Simulation summary

the reaction HI* + O* → OH* + I* on Mo(110) precovered with 10.7 O per nm², 1.12 nm² cell
functional: r²SCAN+rVV10//rev-vdW-DF2
remark: not checked against measurements; the layer has a lower arrangement that the search missed
reaction energy (each species adsorbed separately): -1.39 eV

wurtzite GaN (space group P63mc), As on N's site next to B on Ga's site, charge +4, C1 symmetry, local vibrational mode: the 4th highest of 5 found about its light atoms, in a phonon gap
functional: r2SCAN
remark: further local modes may be missing
share of the mode's kinetic energy (on an N 1.47 Å from the defect's B): 0.47
share of the mode's kinetic energy (on the defect's B): 0.30
share of the mode's kinetic energy (on an N 1.44 Å from the defect's B): 0.04
angle of the motion from the c axis (for the defect's B): 78 degrees

clean (110) surface of tungsten, C atom (bonded to 3 H and Pt, and to W of the surface) of intact adsorbed Pt(MeCp)Me3, coverage = 0.88/nm2
functional: r²SCAN ΔSCF on r²SCAN+rVV10 geometries
remark: its lab check passed, but had no case like this; partly dissociated, with a bond stretched by over 18%; at best metastable, as a reacted form is lower
core-level C 1s binding energy (from the Fermi level, calibrated to one measured line): 283.58 eV

ferroelectric LiNbO3 (space group R3c), Ni on Nb's site, with the pure elements as reservoirs
functional: r²SCAN with HSE06 band edges
remark: not checked against measurements
formation energy with Fermi level in mid gap: 8.59 eV
most stable charge with Fermi level in mid gap: -3 e

(0001) face of beta-Si3N4 carrying 6.0 NH2 and 6.0 NH groups per square nanometer, etch step (*N)SnF3 + HCl(g) → *NH + SnClF3(g) (HCl breaking the last Sn-N back bond; once the site has reacted with 2 HF; Sn in place of the reacting Si atom; the site also has a dative bond to *NH; the site also has a dative bond to *NH2), cell area 1.50 nm²
functional: transition-state theory on RPBE//r²SCAN+rVV10
remark: r2SCAN+rVV10 missed its lab check on barriers; a higher saddle may lie on the way; a proton is already shared or passed in the adsorbed state; the saddle covers only a later part of the step
log10 of the rate constant of crossing the barrier in s⁻¹ (from the adsorbed state, 25 °C): -6.5
log10 of the rate constant of crossing the barrier in s⁻¹ (from the adsorbed state, 250 °C): 1.8
log10 of the rate constant of crossing the barrier in s⁻¹ (from the adsorbed state, 600 °C): 6.2

adsorbed cobalt cluster of 6 atoms on clean RuAl(110), unreacted with the surface
functional: PBEsol
remark: the same calculation in r2SCAN+rVV10 missed its lab check
energy of the heaped or upright form less the flat-lying form: 0.59 eV

a-In-Ga-O (cation ratio In:Ga = 1:5), O atom (bonded to 3 Ga; 2.86 Å from the defect) at an O vacancy (charge 0; the missing O was bonded to 1 In and 2 Ga; nearest metals Ga at 1.5 Å, Ga at 1.7 Å, In at 2.2 Å, Ga at 3.5 Å and Ga at 3.6 Å)
functional: r2SCAN
remark: such values missed their lab check; a learned potential made the glass
quadrupole coupling C_Q of ¹⁷O: 6.79 MHz
field-gradient asymmetry η: 0.32

low-cristobalite SiO2(101) carrying 4.9 single (Q³) SiOH groups per 100 Å², reaction O-SiHMe2* + H2O → O-SiMe2(OH)* + H2 (co-reactant's ligand exchange; following O-H* + SiH2Me2 → O-SiHMe2* + H2; the grafted Si is bonded to one O of the surface), cell area 1.63 nm²
functional: transition-state theory on HSE06-D3(BJ)//r²SCAN+rVV10
remark: r2SCAN+rVV10 missed its lab check on barriers
log10 of the rate of crossing the barrier in s⁻¹ (from the gas at 1 Torr, per free site, 100 °C): -11.0
log10 of the rate of crossing the barrier in s⁻¹ (from the gas at 1 Torr, per free site, 200 °C): -8.7
log10 of the rate of crossing the barrier in s⁻¹ (from the gas at 1 Torr, per free site, 300 °C): -7.2
log10 of the rate of crossing the barrier in s⁻¹ (from the gas at 1 Torr, per free site, 400 °C): -6.2
log10 of the rate constant of crossing the barrier in s⁻¹ (from the adsorbed state, 100 °C): -8.8
log10 of the rate constant of crossing the barrier in s⁻¹ (from the adsorbed state, 200 °C): -4.9

monoclinic HfO2, Cu_i-Mg_Hf, charge 0, spin 1/2, about C1 symmetry, nucleus: O with 1 Cu at 1.91 Å, 2 Hf at 2.07 to 2.16 Å and 1 Mg at 2.14 Å, 1.91 Å from the atom with the most spin
functional: HSE06
isotropic ¹⁷O hyperfine coupling a: -43.9 MHz
axial ¹⁷O hyperfine coupling b (A∥ = a + 2b): -14.9 MHz
quadrupole coupling eQVzz/h of ¹⁷O: -3.40 MHz
field-gradient asymmetry η: 0.51
net spin on the atom (in its Voronoi cell): 0.083 electrons
net s spin on the atom (in its PAW sphere): 0.006 electrons

aqueous cleavage of the Si-C bond of SiF3-CH=CH2 (a cluster model of a low-k film, as made or after a plasma) by acid hydrolysis with H3O⁺, associative attack at 1 molar etchant, with 3 more water molecules included explicitly
functional: r²SCAN-D4/SMD//B3LYP-D4
remark: this method missed its lab check; probably too high, as the hydronium must stay beside the bond
Gibbs energy of the reactant complex relative to the separated reactants (25 °C): 35.1 kJ/mol
Gibbs energy of the intermediate relative to the separated reactants (adduct, 25 °C): 54.5 kJ/mol
Gibbs energy of the second transition state relative to the separated reactants (Si-O forms, Si-C breaks and 2 H transfers, 25 °C): 124.0 kJ/mol
Gibbs energy of the product complex relative to the separated reactants (25 °C): -42.3 kJ/mol

vitreous Si4O5N2, reaction Si-O + HBr → Si-Br + H-O of one molecule with one Si-O bond, minimum encountered when sampling such bonds
functional: rev-vdW-DF2 on r²SCAN+rVV10 geometries
remark: barely checked against measurements; a learned potential made the glass; probably about 0.2 eV too low, to judge by coupled cluster on molecules
transition-state energy (relative to the free gas and the empty glass): 0.00 eV

cubic zinc selenide ZnSe (space group F-43m, No. 216), [110] tensile deformation with full transverse and shear relaxation
functional: HSE06 on r²SCAN geometries
remark: on a coarse k-mesh that may miss the band edges
band gap (at r2SCAN's highest stress): 1.61 eV

polar o-ZrO2 with 3.12% of the cations replaced by Zn and 1.56% of the O sites left vacant as compensation, ε = +2% (biaxial), (111) film, Zr31ZnO63 SQS supercell, uniform P reversal, oxygen moving across the cation planes via a Pbcm structure
functional: PBEsol
remark: the same calculation in r2SCAN+rVV10 missed its lab check; real films switch at far lower fields
intrinsic coercive field from the path's steepest slope (forward): 14.7 MV/cm
intrinsic coercive field from the path's steepest slope (backward): 14.0 MV/cm

vacant O site in amorphous In–Sc oxide (In:Sc = 5:1), EF at the CBM, referenced to ½O2
functional: r2SCAN
remark: a learned potential made the glass; not checked against measurements
standard deviation over sites of the formation energy (charge +2): 0.69 eV

Si3H8 on Ni/Si-terminated NiSi(111) with preadsorbed acac (1.9 nm⁻²), 1.54 nm² cell, acac: acetylacetonate
functional: rev-vdW-DF2
remark: an adsorbed state may be short-lived
net Bader charge on the adsorbate: -0.01 e
work function change on adsorption: 0.13 eV
highest harmonic wavenumber of the adsorbate: 2164 cm-1

a-InGaZnO (In:Ga:Zn = 1:3:6), Zn atom (bonded to 4 O; 3.81 Å from the defect) at an O vacancy (charge +2; the missing O was bonded to 2 Ga and 1 Zn; nearest metals Ga at 2.0 Å, Zn at 2.5 Å, Zn at 3.1 Å, Ga at 3.2 Å and Zn at 3.4 Å)
functional: HSE06 on r²SCAN geometries
remark: such values missed their lab check; a learned potential made the glass; includes a lasting rearrangement of the glass
quadrupole coupling C_Q of ⁶⁷Zn: -22.8 MHz

4H-CSi, Si_C-Si_C, 4H polytype, charge 0, Cs symmetry, local vibrational mode: the highest of 5, in a phonon gap
functional: PBEsol at r²SCAN's lattice
remark: its lab check passed, but had no case like this
harmonic wavenumber: 669 cm-1

gaseous AcOH, name: acetic acid
functional: binary-encounter-Bethe (BEB) theory on G0W0 levels//ωB97X-D3(BJ)
remark: not checked against measurements
electron energy at the peak of the ionization cross section: 89 eV

subsurface interstitial C under the Al-terminated γ-TiAl(110) surface, indices of the four-atom cell, 1.5 C atoms/nm², most stable site up to 2.15 Å deep
functional: r²SCAN+rVV10 on rescaled rev-vdW-DF2 geometries
remark: the same calculation in rev-vdW-DF2 missed its lab check on pure metals; the slab may have a lower magnetic state
absorption energy (C taken from gaseous CH4 minus 2 H2, negative if exothermic): 0.42 eV
energy relative to C on the surface: -0.93 eV

Si/Ti-terminated C54-TiSi2(131) with one Si atom 0.5 Å below the surface replaced by Sb, axes chosen so that a < b < c
functional: RPBE on rescaled rev-vdW-DF2 geometries
remark: the same calculation in rev-vdW-DF2 missed its lab check on pure metals
substitution energy (Sb taken from gaseous SbH3 minus 3/2 H2, Si returned to solid Si): -0.86 eV
segregation energy (from the like site 4.6 Å deep, negative if this site is favored): -0.98 eV

zircon-type HfO4Si, Y_Hf-B_Si, lowest-energy configuration for each charge state
functional: r2SCAN
remark: the pair may not be bound; not checked against measurements
transition level above valence band (-1/-2): 0.87 eV
pressure coefficient of the transition level's height above the valence band (-1/-2): 4 meV/GPa
pressure coefficient of the transition level's depth below the conduction band (-1/-2): 20 meV/GPa

a single Au adatom on Si(111), with one H on each top Si atom, including any reaction with the surface
functional: PBEsol
remark: the same calculation in r2SCAN+rVV10 missed its lab check; it reacts with the surface, and a lower structure may well be missing
binding energy against the free atom (positive if bound): 1.76 eV

a bilayer of GaSe-type GaInSe2 (Se-Ga-In-Se from the bottom) on ZrSe2 sliding from AbC AbbA to AbC BccB stacking, sites lettered from the bottom, anions in capitals, strained to a common lattice
functional: HSE06-D3(BJ) on r²SCAN+rVV10 geometries
remark: not checked against measurements
change in the electrostatic potential step (vacuum above minus below): -20.0 mV
switchable 2D polarization (half the magnitude of the change in the vertical dipole per area): 0.088 pC/m

Ir (space group Fm-3m), (320) surface, unreconstructed, vicinal to (110)
functional: r²SCAN+rVV10 on rescaled PBEsol geometries
remark: not checked against measurements
surface energy: 3.6 J/m2

one Si atom on free-standing monolayer h-BN with a four-atom hole (one B and its three neighbours), at the transition state for passing through
functional: r²SCAN+rVV10
remark: bonds of the sheet break open
net spin moment: 0.00 μB

a-Ga-Zn-O (cation ratio Ga:Zn = 2:1), O atom (neighbours Ga at 1.86 Å (which has 4 O), Ga at 1.90 Å (5 O), Ga at 2.04 Å (5 O); 3.81 Å from the defect) at an O vacancy (charge 0; the missing O was bonded to 3 Ga; nearest metals Ga at 1.4 Å, Ga at 1.6 Å, Ga at 2.3 Å, Zn at 3.2 Å and Ga at 3.3 Å)
functional: r²SCAN with half a core hole
remark: such values missed their lab check; a learned potential made the glass
shift of the onset of the O K-edge absorption (relative to the same atom without the defect): -0.28 eV
shift of the centroid of the O K-edge absorption (relative to the same atom without the defect): 0.12 eV

clean (110) face of SnO2 in the rutile structure, C atom (in C2H3O2; bonded to 3 H and C) of reacted acetic acid (split into C2H3O2 (on Sn) and H (on O)), coverage = 0.78/nm2
functional: r²SCAN ΔSCF on r²SCAN+rVV10 geometries
remark: not checked against measurements; other products may be lower
core-level C 1s binding-energy shift (relative to C bonded to 3 H and C in gaseous AcOH): -0.10 eV
initial-state part of the C 1s shift (relative to C bonded to 3 H and C in gaseous AcOH): 1.10 eV
final-state (screening) part of the C 1s shift (relative to C bonded to 3 H and C in gaseous AcOH): -1.20 eV

Si-doped InSb (F-43m, 2.3×10²⁰ cm⁻³, 1.56% of Sb sites substituted), neutral dopants in a periodic supercell, lattice constants fixed at the undoped r2SCAN+rVV10 values, without SOC
functional: r2SCAN
remark: not checked against measurements
Fermi level below the valence band edge (undoped host with as many holes in jellium): 0.127 eV

reaction NiH(tmeda)Cl* + H* → Ni(tmeda)Cl* + H2* on Al-terminated NiAl(100), tmeda: tetramethylethylenediamine
functional: rev-vdW-DF2
remark: the saddle has no imaginary mode on a rigid slab
Ni-H distance in the transition state (breaking bond): 2.83 Å
H-H distance in the transition state (forming bond): 0.85 Å
net Bader charge on the adsorbate in the transition state: -2.21 e
zero-point correction to the forward barrier: -0.06 eV

chlorine-covered germanium (110) surface, reaction AsH3(g) + Cl* → AsH2* + HCl(g) (exchange with a surface group; the two bonds swap partners) at a surface Ge atom, 1.36 nm² supercell
functional: r²SCAN+rVV10
remark: includes the strain of a crowded layer
length of the new As-Ge bond in the product: 2.46 Å

interstitial oxygen near the interface between amorphous SiO2 and the underlying amorphous InGaZnO4, defect 5.7 Å deep in amorphous InGaZnO4 from interface 1, attached to 1 In, 1 O and 1 Zn when its charge is +2, to 2 Ga, 1 In and 1 Zn when it is -2
functional: HISS
remark: one site in one model; includes a wider rearrangement of the stack; the defect moves or rebonds away from this site; not converged with the cell's size; its depth differs with its charge; the same calculation in HSE06 missed its lab check
transition level above valence band of amorphous InGaZnO4 (0/-2): 2.44 eV

Ru (space group Fm-3m), in tension along [221], other stresses relaxed
functional: r2SCAN
strain energy (at 1% tensile strain): 2.2 meV/atom
strain energy (at 2.5% tensile strain): 13.7 meV/atom